Computed values

ordered Rb$_{2}$NaP$_{0.5}$As$_{0.5}$ (P$\bar{6}$m2), fixed K$_{4}$Na$_{2}$PAs cell; DFT-r2SCAN (remark: without LO-TO splitting); highest zone-center phonon frequency 191 cm⁻¹
BeZnSi$_{2}$P$_{4}$ (I$\bar{4}$); DFT-r2SCAN (remark: without LO-TO splitting); highest zone-center phonon frequency 558 cm⁻¹
Ba$_{2}$SeH$_{2}$ (I4/mmm), (100) biaxial strain, ε = -0.5%; DFT-r2SCAN (remark: without LO-TO splitting); highest zone-center phonon frequency 863 cm⁻¹
mercury lead sulfide (HgPbS$_{2}$) (P$\bar{4}$m2), at p = 0.5 GPa; DFT-PBEsol (remark: without LO-TO splitting); highest zone-center phonon frequency 255 cm⁻¹
Ca-La-Ir-Zn compound CaLaIrZn (Amm2); DFT-PBEsol (remark: without LO-TO splitting); highest zone-center phonon frequency 200 cm⁻¹
Au$_{3}$SbSeTe$_{3}$ (R3m); DFT-PBEsol (remark: without LO-TO splitting); highest zone-center phonon frequency 145 cm⁻¹
TiPt$_{2}$S$_{2}$Se$_{4}$ (P3m1), -1.5% biaxial strain in (0001), no Poisson relaxation; r2SCAN+D3(BJ) (remark: without LO-TO splitting); highest zone-center phonon frequency 347 cm⁻¹
potassium tantalum bismuth oxide (K$_{2}$TaBiO$_{6}$) (Fm$\bar{3}$m); MACE-MPA-0 (machine-learned potential) (remark: without LO-TO splitting); highest zone-center phonon frequency 753 cm⁻¹
GeCl4 (I-42m); HSE06+D3 (remark: without LO-TO splitting); highest zone-center phonon frequency 441 cm⁻¹
Hf$_{2}$SnTe$_{3}$H$_{6}$ (Cm); DFT-PBEsol (remark: without LO-TO splitting); highest zone-center phonon frequency 1212 cm⁻¹
InAlPBi (P222$_{1}$); DFT-r2SCAN (remark: without LO-TO splitting); highest zone-center phonon frequency 362 cm⁻¹
lithium iridium oxide (Li$_{4}$IrO$_{4}$) (C2/m); DFT-r2SCAN (remark: not the ground state; without LO-TO splitting); highest zone-center phonon frequency 784 cm⁻¹